Computed values

We ran RPBE//rev-vdW-DF2 on the OH adlayer on the Si-terminated ZrSi2(021) surface (c < a < b) (supercell area of 0.92 nm²) (remark: not checked against measurements; the surface itself rearranges; may be far too high, as forms that rebuild the surface were set aside) and found that its mean energy of formation per adsorbate from H2O(g) and H2(g) at 15.3 per nm² is -0.66 eV and its mean energy of formation per adsorbate from H2O(g) and H2(g) at 19.7 per nm² is -0.44 eV.

When the reaction Ir(C2H4)(Cp)* → Ir(Cp)* + C2H4* on Al/Ir-terminated IrAl(110) is calculated with r²SCAN+rVV10//rev-vdW-DF2 (remark: the same calculation in rev-vdW-DF2 missed its lab check), the transition-state energy relative to the adsorbed reactant is 1.39 eV.

We ran r2SCAN on oxygen vacancy (V_O) in amorphous indium gallium oxide with In:Ga = 1:2 (mean over O[3In+1Ga] environments) (remark: a learned potential made the glass; not checked against measurements) and found that its energy relative to the average O site, charge +2 is -0.20 eV.

When gaseous LuBr3 (name: lutetium tribromide) is calculated with B2GP-PLYP-D3(BJ)//ωB97X-D3(BJ) (remark: not checked against measurements), the vertical ionisation energy (VIE) is 10.50 eV, the adiabatic IP is 10.00 eV, the vertical electron affinity EA_v is 1.48 eV, the adiabatic electron affinity Eea is 1.62 eV and the vertical detachment energy (VDE) of the anion is 1.77 eV.

When a free-standing 0.61 nm thick (110) film of NiAl (Pm-3m) (3 atomic layers, with 8.6 F atoms/nm² adsorbed in an ordered layer on the top face) is calculated with RPBE on rescaled r²SCAN geometries, the Fermi-level DOS normalized per conductor atom is 0.534 states/(eV atom).

We ran transition-state theory on rev-vdW-DF2//r²SCAN+rVV10 on the reaction Mo(PhEt)2 → C16H19Mo* + H* (by C-H scission, on the surface's metal atoms; Mo(PhEt)2 = bis(ethylbenzene)molybdenum) at a full inhibitor layer of pyridine (bound by pyridine → C5H4N* + ½ H2; 4.5 per nm²), less one molecule per cell, on pristine TiN(100) (surface cell area 1.78 nm², p = 10 Pa) (remark: not checked against measurements; a structure isn't fully relaxed; an unconfirmed saddle; assumes that the H is carried off; other bonds change too; with estimated vibrations) and found that its log10 of the net turnover frequency in s⁻¹ at 150 °C, neglecting competing reactions is -19.4, its log10 of the net turnover frequency in s⁻¹ at 250 °C, neglecting competing reactions is -16.0 and its log10 of the net turnover frequency in s⁻¹ at 350 °C, neglecting competing reactions is -13.7.

We ran r²SCAN+rVV10 on wurtzite GaN with Sb on 16.7% of the cation sites (stress-free, one quasi-random Ga40Sb8N48 cell) (remark: not checked against measurements) and found that its unit-cell dimension a is 3.257 angstrom and its lattice constant c is 5.258 angstrom.

When the FeCl + Cl⁺ + 2e⁻ channel in the electron ionization of gas-phase FeCl2 is calculated with PBE0-D3(BJ)//ωB97X-D3(BJ) (remark: not checked against measurements; a ground state's spin is unsure), the thermodynamic threshold energy at 0 K is 17.62 eV.